First-principles data

| Compound | System | Functional | Remark | Result |
|---|---|---|---|---|
| bare, unpassivated (110) NiAl | surface Ni atom (bonded to H, 6 Al and 4 Ni; level with the adsorbate-free surface's top heavy atom) beside intact adsorbed SiHMe3, coverage 1.08 per nm² | PBEsol ΔSCF on r²SCAN+rVV10 geometries | its lab check passed, but had no case like this | Ni 2p3/2 core-level binding energy (CLBE, Fermi-level reference, aligned to one measured peak) 852.67 eV; XPS chemical shift of Ni 2p3/2 from the substrate component -0.20 eV |
| bare NiSi(010), in the setting Pnma, whose b is the shortest axis | surface Ni atom (bonded to H and 4 Si, and to Al of the adsorbate; 0.1 Å above the adsorbate-free surface's top heavy atom) beside reacted AlH3(NMe3) (split into C3H11AlN (on Ni and Si) and H (on Si)), coverage 0.89 per nm² | RPBE ΔSCF on r²SCAN+rVV10 geometries | its lab check passed, but had no case like this; the thin slab distorts; the surface is metastable, as it has a lower form; its calibration, in a metal, may not carry over; other products may be lower | Ni 2p3/2 core-level binding energy (CLBE, Fermi-level reference, aligned to one measured peak) 853.52 eV |